The 121Sb Mössbauer spectrum of LuSnSbO6 [P312] was studied in r2SCAN, where its chemical isomer shift of antimony with respect to InSb equals 8.14 mm/s, its quadrupole coupling eQV_zz at the Sb site equals -1.77 mm/s, its Vzz at the Sb nucleus equals 4.03 ×10²¹ V/m² and its EFG asymmetry parameter η at the Sb site equals 0.00. Within r²SCAN+rVV10, 121Sb Mössbauer spectroscopy of Y6Bi3SbTe2 [C2/m, monoclinic] is found to have a chemical isomer shift of antimony with respect to InSb of 1.65 mm/s, a quadrupole coupling eQV_zz at the Sb site of 0.65 mm/s, a Vzz at the Sb nucleus of -1.48 ×10²¹ V/m² and an EFG asymmetry parameter η at the Sb site of 0.82. 121Sb Mössbauer spectroscopy of Zr3Pd4Bi2Sb2 [I-42m, tetragonal] was studied in r2SCAN, where its chemical isomer shift of antimony with respect to InSb equals 1.64 mm/s, its quadrupole coupling eQV_zz at the Sb site equals -2.03 mm/s, its Vzz at the Sb nucleus equals 4.63 ×10²¹ V/m² and its EFG asymmetry parameter η at the Sb site equals 0.83. The 121Sb Mössbauer spectrum of MgMnSbO6 [P-31c] was studied in r2SCAN, where its chemical isomer shift of antimony with respect to InSb equals 7.81 mm/s, its quadrupole coupling eQV_zz at the Sb site equals -2.72 mm/s, its Vzz at the Sb nucleus equals 6.19 ×10²¹ V/m² and its EFG asymmetry parameter η at the Sb site equals 0.00. 121Sb Mössbauer spectroscopy of La5Sb2NSe [P4/mmm, tetragonal] was studied in r²SCAN+rVV10, where its chemical isomer shift of antimony with respect to InSb equals 1.51 mm/s, its quadrupole coupling eQV_zz at the Sb site equals 0.17 mm/s, its Vzz at the Sb nucleus equals -0.39 ×10²¹ V/m² and its EFG asymmetry parameter η at the Sb site equals 0.00. Within r2SCAN, 121Sb Mössbauer spectroscopy of Au3Ge2Sb2 [C2/m, monoclinic] is found to have a chemical isomer shift of antimony with respect to InSb of -2.92 mm/s, a quadrupole coupling eQV_zz at the Sb site of -3.71 mm/s, a Vzz at the Sb nucleus of 8.46 ×10²¹ V/m² and an EFG asymmetry parameter η at the Sb site of 0.16. Within r2SCAN, 121Sb Mössbauer spectroscopy of Mg4Au5Sb [P4/mmm, tetragonal] is found to have a chemical isomer shift of antimony with respect to InSb of -4.54 mm/s. Within r2SCAN, 121Sb Mössbauer spectroscopy of ZrGeSb [P4/nmm, tetragonal] is found to have a chemical isomer shift of antimony with respect to InSb of 0.34 mm/s, a quadrupole coupling eQV_zz at the Sb site of -3.01 mm/s, a Vzz at the Sb nucleus of 6.86 ×10²¹ V/m² and an EFG asymmetry parameter η at the Sb site of 0.00. Within r2SCAN, the 121Sb Mössbauer spectrum of Ca3Au8Sb [R3m] is found to have a chemical isomer shift of antimony with respect to InSb of -2.89 mm/s, a quadrupole coupling eQV_zz at the Sb site of -0.64 mm/s, a Vzz at the Sb nucleus of 1.46 ×10²¹ V/m² and an EFG asymmetry parameter η at the Sb site of 0.00. Within r2SCAN, 121Sb Mössbauer spectroscopy of GdMo2SbO9 [C2/c, monoclinic] is found to have a chemical isomer shift of antimony with respect to InSb of -3.78 mm/s, a quadrupole coupling eQV_zz at the Sb site of 17.49 mm/s, a Vzz at the Sb nucleus of -39.9 ×10²¹ V/m² and an EFG asymmetry parameter η at the Sb site of 0.04. Within r2SCAN, 121Sb Mössbauer spectroscopy of Pt4Sb [Imma, orthorhombic] is found to have a chemical isomer shift of antimony with respect to InSb of 0.46 mm/s, a quadrupole coupling eQV_zz at the Sb site of -4.17 mm/s, a Vzz at the Sb nucleus of 9.51 ×10²¹ V/m² and an EFG asymmetry parameter η at the Sb site of 0.02. Within r2SCAN, the 121Sb Mössbauer spectrum of CaSb2O4 [P42/mbc] is found to have a chemical isomer shift of antimony with respect to InSb of -2.61 mm/s, a quadrupole coupling eQV_zz at the Sb site of 17.07 mm/s, a Vzz at the Sb nucleus of -38.9 ×10²¹ V/m² and an EFG asymmetry parameter η at the Sb site of 0.10.